{"compound": "amorphous oxide of In and Zn in the atomic ratio 1:5", "system": "O atom (bonded to 1 In and 3 Zn at 2.00 to 2.08 Å), quenched, defect-free, sample ID 6", "method": "DFT-r2SCAN", "remark": "such values missed their lab check; a learned potential made the glass", "C_Q(¹⁷O) [MHz]": -2.44, "quadrupole asymmetry parameter η": 0.10}
{"compound": "amorphous oxide of Ga and Zn in the atomic ratio 1:1", "system": "O atom (bonded to 1 Ga and 3 Zn; 3.18 Å from the defect) at an O vacancy holding one H (charge -1; as H on metal; the missing O was bonded to 2 Ga and 2 Zn; nearest metals Ga at 1.1 Å, Ga at 1.7 Å, Zn at 2.3 Å, Zn at 2.4 Å and Zn at 3.5 Å)", "method": "DFT-r2SCAN", "remark": "such values missed their lab check; a learned potential made the glass; metals trap two of the electrons", "C_Q(¹⁷O) [MHz]": -2.13, "quadrupole asymmetry parameter η": 0.26}
{"compound": "amorphous InGaZnO_x (In/Ga/Zn molar ratio 1/4/1)", "system": "O atom (bonded to 2 In and 2 Ga; 3.71 Å from the defect) at interstitial H (charge -1; as a hydroxyl; nearest metals Ga at 2.5 Å, Ga at 2.6 Å, In at 2.8 Å, Ga at 2.8 Å and Ga at 3.6 Å)", "method": "LAK on r²SCAN geometries", "remark": "such values missed their lab check; a learned potential made the glass; metals trap two of the electrons, and in HSE06 such forms are almost never as stable as charge +1", "C_Q(¹⁷O) [MHz]": 3.80}
{"compound": "Ga2O3 (amorphous)", "system": "O atom (bonded to 2 Ga; 3.21 Å from the defect) at interstitial H (charge +1; as a hydroxyl; nearest metals Ga at 2.4 Å, Ga at 2.7 Å, Ga at 3.1 Å, Ga at 3.3 Å and Ga at 3.3 Å)", "method": "HSE06 on r²SCAN geometries", "remark": "such values missed their lab check; a learned potential made the glass", "C_Q(¹⁷O) [MHz]": 5.81}
{"compound": "amorphous oxide of Ga and Zn in the atomic ratio 2:1", "system": "O atom (bonded to 2 Ga and 2 Zn; to 2 Ga and 1 Zn without the defect; 2.57 Å from the defect) at an O vacancy with one H 3.6 Å away (charge -1; as H on metal; the missing O was bonded to 2 Ga and 1 Zn; the metals nearest to the vacant site are Ga at 1.5 Å, Ga at 1.6 Å, Zn at 2.1 Å, Ga at 3.2 Å and Ga at 3.2 Å)", "method": "LAK on r²SCAN geometries", "remark": "such values missed their lab check; a learned potential made the glass; metals trap two of the electrons; includes a lasting rearrangement of the glass", "C_Q(¹⁷O) [MHz]": 4.74}
{"compound": "amorphous In-Ga-Zn oxide (In:Ga:Zn = 5:1:6)", "system": "O atom (bonded to 1 In, 1 Ga and 2 Zn; 2.89 Å from the defect) at an O vacancy holding one H (charge -1; as H on metal; the missing O was bonded to 1 In, 1 Ga and 2 Zn; nearest metals Ga at 1.5 Å, Zn at 1.9 Å, In at 2.0 Å, Zn at 2.7 Å and Zn at 2.8 Å)", "method": "HSE06 on r²SCAN geometries", "remark": "such values missed their lab check; a learned potential made the glass; it may ionize in a larger cell; metals trap two of the electrons, and in HSE06 such forms are almost never as stable as charge +1", "C_Q(¹⁷O) [MHz]": 4.49}
{"compound": "amorphous Ga-Zn oxide (Ga:Zn = 1:5)", "system": "O atom (bonded to 3 Zn at 1.90 to 1.94 Å), defect-free, quenched sample 7", "method": "HSE06 on r²SCAN geometries", "remark": "such values missed their lab check; a learned potential made the glass", "C_Q(¹⁷O) [MHz]": 2.28}
{"compound": "amorphous oxide of In and Ga in the atomic ratio 2:1", "system": "O atom (bonded to 3 In and 1 Ga at 2.11 to 2.32 Å), quenched, defect-free, sample ID 7", "method": "DFT-r2SCAN", "remark": "such values missed their lab check; a learned potential made the glass", "C_Q(¹⁷O) [MHz]": -2.52, "quadrupole asymmetry parameter η": 0.67}
{"compound": "a-InGaZnO4 model prepared by cooling at 3 K/ps", "system": "O atom (bonded to 1 In, 1 Ga and 1 Zn; 2.61 Å from the defect) at interstitial H (charge -1; as a hydroxyl; nearest metals Ga at 2.3 Å, Zn at 2.4 Å, Zn at 2.5 Å, Zn at 2.6 Å and In at 2.6 Å)", "method": "DFT-r2SCAN", "remark": "such values missed their lab check; a learned potential made the glass; it may ionize in a larger cell; metals trap two of the electrons, and in HSE06 such forms are almost never as stable as charge +1", "C_Q(¹⁷O) [MHz]": 3.93, "quadrupole asymmetry parameter η": 0.75}
{"compound": "amorphous oxide of In and Zn in the atomic ratio 2:1", "system": "O atom (bonded to 3 In; to 4 In without the defect; 2.35 Å from the defect) at an O vacancy (charge +2; the missing O was bonded to 3 In; nearest metals In at 2.0 Å, In at 2.5 Å, In at 3.4 Å, In at 3.5 Å and In at 3.7 Å)", "method": "LAK on r²SCAN geometries", "remark": "such values missed their lab check; a learned potential made the glass", "C_Q(¹⁷O) [MHz]": 4.66}
{"compound": "amorphous InGaZnO_x (In/Ga/Zn molar ratio 3/2/1)", "system": "O atom (bonded to 2 In, 1 Ga and 2 Zn at 1.97 to 2.62 Å), quenched, defect-free, sample ID 6", "method": "DFT-r2SCAN", "remark": "such values missed their lab check; a learned potential made the glass", "C_Q(¹⁷O) [MHz]": 2.74, "quadrupole asymmetry parameter η": 0.33}
{"compound": "amorphous oxide of Ga and Zn in the atomic ratio 1:2", "system": "O atom (bonded to 1 Ga and 2 Zn; 3.79 Å from the defect) at an O vacancy holding two H (charge 0; as two H on metals; the missing O was bonded to 2 Ga and 1 Zn; nearest metals Zn at 1.7 Å, Ga at 2.3 Å, Ga at 2.3 Å, Zn at 3.4 Å and Ga at 3.4 Å)", "method": "DFT-r2SCAN", "remark": "such values missed their lab check; a learned potential made the glass", "C_Q(¹⁷O) [MHz]": 4.36, "quadrupole asymmetry parameter η": 0.31}
{"compound": "amorphous oxide of Ga and Zn in the atomic ratio 5:1", "system": "O atom (bonded to 3 Ga; 3.23 Å from the defect) at an O vacancy holding one H (charge -1; as H on metal; the missing O was bonded to 2 Ga and 2 Zn; nearest metals Zn at 1.6 Å, Ga at 1.8 Å, Ga at 2.1 Å, Zn at 2.2 Å and Ga at 3.2 Å)", "method": "HSE06 on r²SCAN geometries", "remark": "such values missed their lab check; a learned potential made the glass; metals trap two of the electrons; the sign means little, as η is near 1", "C_Q(¹⁷O) [MHz]": 3.94}
{"compound": "amorphous InGaZnO_x (In/Ga/Zn molar ratio 2/3/1)", "system": "O atom (bonded to 1 In, 1 Ga and 1 Zn; 2.88 Å from the defect) at an O vacancy holding one H (charge -1; as H on metal; the missing O was bonded to 1 In, 2 Ga and 1 Zn; nearest metals Ga at 1.6 Å, Ga at 1.8 Å, Zn at 2.5 Å, In at 2.8 Å and Ga at 3.3 Å)", "method": "LAK on r²SCAN geometries", "remark": "such values missed their lab check; a learned potential made the glass; metals trap two of the electrons, and in HSE06 such forms are almost never as stable as charge +1", "C_Q(¹⁷O) [MHz]": -4.90}
{"compound": "amorphous oxide of In and Zn in the atomic ratio 1:2", "system": "O atom (bonded to 1 In and 3 Zn at 1.94 to 2.13 Å), quenched, defect-free, sample ID 3", "method": "HSE06 on r²SCAN geometries", "remark": "such values missed their lab check; a learned potential made the glass", "C_Q(¹⁷O) [MHz]": -1.38}
{"compound": "amorphous InGaZnO_x (In/Ga/Zn molar ratio 2/1/3)", "system": "O atom (bonded to 4 Zn; 3.40 Å from the defect) at an O vacancy holding one H (charge -1; as H on metal; the missing O was bonded to 2 In and 2 Zn; nearest metals In at 2.2 Å, In at 2.3 Å, Zn at 2.4 Å, Ga at 2.9 Å and Zn at 3.0 Å)", "method": "DFT-r2SCAN", "remark": "such values missed their lab check; a learned potential made the glass; it may ionize in a larger cell; metals trap two of the electrons, and in HSE06 such forms are almost never as stable as charge +1", "C_Q(¹⁷O) [MHz]": 2.51, "quadrupole asymmetry parameter η": 0.45}
{"compound": "amorphous InGaZnO_x (In/Ga/Zn molar ratio 4/1/1)", "system": "O atom (bonded to 3 In and 1 Zn; 2.73 Å from the defect) at an O vacancy holding one H (charge +1; as H on metal; the missing O was bonded to 3 In and 1 Zn; nearest metals In at 2.2 Å, In at 2.3 Å, Zn at 2.5 Å, In at 2.6 Å and Ga at 3.3 Å)", "method": "DFT-r2SCAN", "remark": "such values missed their lab check; a learned potential made the glass", "C_Q(¹⁷O) [MHz]": 2.34, "quadrupole asymmetry parameter η": 0.63}
{"compound": "amorphous oxide of In and Ga in the atomic ratio 1:1", "system": "O atom (bonded to 3 In at 2.07 to 2.16 Å), quenched, defect-free, sample ID 8", "method": "HSE06 on r²SCAN geometries", "remark": "such values missed their lab check; a learned potential made the glass; the sign means little, as η is near 1", "C_Q(¹⁷O) [MHz]": 3.15}
{"compound": "amorphous oxide of In and Zn in the atomic ratio 5:1", "system": "O atom (bonded to 3 In and 1 Zn; 2.91 Å from the defect) at an O vacancy holding one H (charge +1; as H on metal; the missing O was bonded to 2 In and 1 Zn; nearest metals Zn at 1.9 Å, In at 2.2 Å, In at 2.6 Å, Zn at 2.7 Å and In at 3.3 Å)", "method": "LAK on r²SCAN geometries", "remark": "such values missed their lab check; a learned potential made the glass; includes a lasting rearrangement of the glass", "C_Q(¹⁷O) [MHz]": 4.32}
{"compound": "amorphous oxide of In and Ga in the atomic ratio 1:5", "system": "O atom (bonded to 1 In and 2 Ga; 3.74 Å from the defect) at an O vacancy holding two H (charge 0; as two H on metals; the missing O was bonded to 1 In and 2 Ga; nearest metals Ga at 1.6 Å, Ga at 2.1 Å, In at 2.4 Å, Ga at 3.2 Å and Ga at 3.6 Å)", "method": "LAK on r²SCAN geometries", "remark": "such values missed their lab check; a learned potential made the glass", "C_Q(¹⁷O) [MHz]": 5.39}
{"compound": "amorphous InGaZnO_x (In/Ga/Zn molar ratio 3/1/1)", "system": "O atom (bonded to 3 In at 2.06 to 2.18 Å), quenched, defect-free, sample ID 5", "method": "DFT-r2SCAN", "remark": "such values missed their lab check; a learned potential made the glass", "C_Q(¹⁷O) [MHz]": 3.10, "quadrupole asymmetry parameter η": 0.62}
{"compound": "amorphous InGaZnO_x (In/Ga/Zn molar ratio 1/3/2)", "system": "O atom (bonded to 2 Ga and 1 Zn; 3.48 Å from the defect) at an O vacancy holding one H (charge +1; as H on metal; the missing O was bonded to 2 Ga and 2 Zn; nearest metals Zn at 1.7 Å, Ga at 1.9 Å, Ga at 2.3 Å, Zn at 2.4 Å and Ga at 3.4 Å)", "method": "LAK on r²SCAN geometries", "remark": "such values missed their lab check; a learned potential made the glass", "C_Q(¹⁷O) [MHz]": 3.00}
{"compound": "amorphous InGaZnO_x (In/Ga/Zn molar ratio 5/1/3)", "system": "O atom (bonded to 2 In and 2 Zn; 3.58 Å from the defect) at an O vacancy holding two H (charge +2; as one H on metal and a hydroxyl; the missing O was bonded to 2 In and 2 Zn; nearest metals In at 1.9 Å, Zn at 2.1 Å, Zn at 2.2 Å, In at 2.6 Å and Zn at 3.7 Å)", "method": "HSE06 on r²SCAN geometries", "remark": "such values missed their lab check; a learned potential made the glass", "C_Q(¹⁷O) [MHz]": 3.02}
{"compound": "amorphous In-Ga-Zn oxide (In:Ga:Zn = 1:2:1)", "system": "O atom (bonded to 3 Ga and 1 Zn; to 3 Ga without the defect; 2.39 Å from the defect) at an O vacancy (charge +2; the missing O was bonded to 2 Ga and 2 Zn; nearest metals Ga at 2.1 Å, Zn at 2.2 Å, Zn at 2.5 Å, Ga at 2.6 Å and Ga at 3.4 Å)", "method": "DFT-r2SCAN", "remark": "such values missed their lab check; a learned potential made the glass", "C_Q(¹⁷O) [MHz]": -4.14, "quadrupole asymmetry parameter η": 0.71}